First-principles data

compound, symmetry, case, theory, result
gaseous AlCl2(OH2)⁺, -, "singlet, cation of: aquadichloroaluminium", ωB97X-D3(BJ), distance between the central Al atom and a coordinating Cl atom 2.022 Å; distance between Al and O 1.851 Å; θ(Cl–Al–Cl) 144 deg; θ_Cl-Al-O 108 deg
pre-reactive complex of the abstraction Al(CH3)2Cl + H → Al(CH3)2 + HCl in the gas phase, -, calculated as a doublet, ωB97X-D3(BJ), length of the Al–Cl bond that is cleaved in the reaction 2.12 Å; Al–Cl Mayer BO (bond cleaved in the reaction) 1.10; H–Cl separation for the bond created by the reaction 3.15 Å; MBO of the H–Cl bond that forms in the reaction 0.00
intermediate of the gas-phase ligand exchange Ni(tmeda)Cl2 + AlH(CH3)2 → NiH(tmeda)Cl + Al(CH3)2Cl, -, "triplet, with both the old and the new bonds; tmeda: tetramethylethylenediamine", ωB97X-D3(BJ), Al–Cl separation for the bond created by the reaction 2.22 Å; MBO of the Al–Cl bond that forms in the reaction 0.77
the reactant complex of the gas-phase ligand exchange MoCl4 + AlH(CH3)2 → MoHCl3 + Al(CH3)2Cl, -, triplet, ωB97X-D3(BJ), Al–Cl separation for the bond created by the reaction 2.34 Å; MBO of the Al–Cl bond that forms in the reaction 0.48
post-reaction complex for the gas-phase ligand metathesis Nb(CH3)3Cl2 + AlH3 → NbH(CH3)3Cl + AlH2Cl, -, spin multiplicity 1, ωB97X-D3(BJ), Al–Cl separation for the bond created by the reaction 2.11 Å; MBO of the Al–Cl bond that forms in the reaction 1.12
TS for the homogeneous vapor-phase exchange of ligands that converts BCl3 and AlH3 into BHCl2 and AlH2Cl, -, step 2 of 2 on the singlet surface, ωB97X-D3(BJ), Al–Cl separation for the bond created by the reaction 2.15 Å; MBO of the Al–Cl bond that forms in the reaction 0.95
gaseous AlCl2(NMe3)⁻, -, "singlet, anion of: dichloro(trimethylamine)aluminium", ωB97X-D3(BJ), distance between the central Al atom and a coordinating Cl atom 2.324 Å; distance between Al and N 2.570 Å; θ(Cl–Al–Cl) 98 deg; θ_Cl-Al-N 86 deg
gaseous AlCl(OEt)⁺, -, "singlet, cation of: chloro(ethoxo)aluminium", ωB97X-D3(BJ), distance between Al and Cl 2.008 Å; distance between Al and O 1.665 Å; θ_Cl-Al-O 161 deg
gaseous AlCl(NMe3), -, name: chloro(trimethylamine)aluminium, ωB97X-D3(BJ), distance between Al and Cl 2.206 Å; distance between Al and N 2.231 Å; θ_Cl-Al-N 91 deg
"reaction intermediate of ReCl5 + AlH3 → ReHCl4 + AlH2Cl (ligand exchange, gas phase)", -, "triplet, with both the old and the new bonds, off the path", ωB97X-D3(BJ), Al–Cl separation for the bond created by the reaction 2.25 Å; MBO of the Al–Cl bond that forms in the reaction 0.73
an intermediate of the gas-phase ligand exchange TiCl4 + Al(N(CH3)2)3 → Ti(N(CH3)2)Cl3 + Al(N(CH3)2)2Cl, -, "singlet, with both the old and the new bonds", ωB97X-D3(BJ), Al–Cl separation for the bond created by the reaction 2.22 Å; MBO of the Al–Cl bond that forms in the reaction 0.72
copper (Cu), Fm-3m, "Al_Cu–Cl_Cu defect pair, 108 atoms in the defect-free supercell", DFT (r2SCAN), Al–Cl interatomic distance (most energetically favourable geometry identified) 5.10 Å
gaseous AlCl2(OH), -, name: dichloro(hydroxo)aluminium, ωB97X-D3(BJ), distance between the central Al atom and a coordinating Cl atom 2.069 Å; distance between Al and O 1.680 Å; θ(Cl–Al–Cl) 120 deg; smallest chlorine–aluminum–oxygen angle 119 deg; max. bond angle Cl-Al-O 121 deg
the product complex of the gas-phase ligand exchange MoCl5 + AlI3 → MoCl4I + AlClI2, -, doublet, ωB97X-D3(BJ), Al–Cl separation for the bond created by the reaction 2.22 Å; MBO of the Al–Cl bond that forms in the reaction 0.74
TS for the homogeneous vapor-phase exchange of ligands that converts GeCl4 and AlH3 into GeHCl3 and AlH2Cl, -, singlet pathway, ωB97X-D3(BJ), Al···Cl separation in the nascent bond 2.44 Å; BO_Mayer(Al–Cl) of the forming bond 0.43
"reaction intermediate of TiCl4 + AlH(CH3)2 → TiHCl3 + Al(CH3)2Cl (ligand exchange, gas phase)", -, "2S+1 = 1, both reactant-side and product-side bonds present", ωB97X-D3(BJ), Al–Cl separation for the bond created by the reaction 2.29 Å; MBO of the Al–Cl bond that forms in the reaction 0.57